DFT results

With r²SCAN, we obtain for orthorhombic Sn4Rh3Sr2 (Fmmm, no. 69) a Rh 4d orbital occupancy per atom of 8.5, a centroid of the occupied Rh 4d PDOS (EF = 0) of -2.21 eV, a Sn 5s orbital occupancy per atom of 1.6, a centroid of the occupied Sn 5s PDOS (EF = 0) of -7.24 eV, a Sn 5p orbital occupancy per atom of 2.8 and a centroid of the occupied Sn 5p PDOS (EF = 0) of -2.70 eV.